Simulation summary

Calculations on BiSbSe3 (space group R3m) with LDA yield a Hill shear modulus of 29.93 GPa, an isotropic Young's modulus in the Voigt–Reuss–Hill (VRH) scheme of 75.15 GPa, a C11 of 103.2 GPa, a C12 of 29.16 GPa, a C13 of 35.63 GPa and a C33 of 63.15 GPa.
Calculations on RbSnI3 (space group Pm-3m) with PBEsol yield a Hill shear modulus of 7.75 GPa, an isotropic Young's modulus in the Voigt–Reuss–Hill (VRH) scheme of 20.30 GPa, a C11 of 44.58 GPa, a C12 of 4.47 GPa, a C44 of 3.58 GPa and a Poisson's ratio from the Hill-averaged bulk and shear moduli of 0.310.
Calculations on Pb2ZrTiO6 (space group Amm2) with MACE-MPA-0 (machine-learned potential) yield a Hill shear modulus of 25.23 GPa, an isotropic Young's modulus in the Voigt–Reuss–Hill (VRH) scheme of 67.03 GPa, a Poisson's ratio from the Hill-averaged bulk and shear moduli of 0.328, a polycrystalline longitudinal sound velocity of 3.689 km s⁻¹, a speed of sound (shear waves, polycrystal) of 1.866 km s⁻¹ and a Debye temperature derived from elastic moduli of 253.2 K. In experiments on PbZr0.5Ti0.5O3 (alloy), the shear modulus is 30 GPa (ceramic, sample possibly porous).
Calculations on cubic GeTiO₃ with MACE-MPA-0 (machine-learned potential) yield a Hill shear modulus of 59.93 GPa, an isotropic Young's modulus in the Voigt–Reuss–Hill (VRH) scheme of 159.5 GPa, a C11 of 271.9 GPa, a C12 of 99.64 GPa, a C44 of 46.83 GPa and a Poisson's ratio from the Hill-averaged bulk and shear moduli of 0.331.
Calculations on MnFe₂Ni (space group P3m1, #156) with SevenNet-0 (machine-learned potential) yield a Hill shear modulus of 114.5 GPa, an isotropic Young's modulus in the Voigt–Reuss–Hill (VRH) scheme of 296.6 GPa, a C11 of 419.9 GPa, a C12 of 225.0 GPa, a C13 of 94.21 GPa and a C33 of 509.9 GPa.
Calculations on CdSc₂O₄ (space group Fd3̄m, #227) with SevenNet-0 (machine-learned potential) yield a Hill shear modulus of 51.24 GPa, an isotropic Young's modulus in the Voigt–Reuss–Hill (VRH) scheme of 136.3 GPa, a C11 of 182.9 GPa, a C12 of 109.4 GPa, a C44 of 64.01 GPa and a Poisson's ratio from the Hill-averaged bulk and shear moduli of 0.330.
With PET-OMat-S (machine-learned potential), we obtain for IrPdGeSi (space group Pm, #6) a Hill shear modulus of 69.31 GPa and an isotropic Young's modulus in the Voigt–Reuss–Hill (VRH) scheme of 181.5 GPa.
With MACE-MPA-0 (machine-learned potential), we obtain for BaAl₂HfO₆ (space group P2₁/m, #11) a Hill shear modulus of 27.37 GPa and an isotropic Young's modulus in the Voigt–Reuss–Hill (VRH) scheme of 72.71 GPa.